crystal	space group	theory	computed VBM–CBM gap [eV]
HgCd₂S₃	Cc, No. 9	HSE	1.52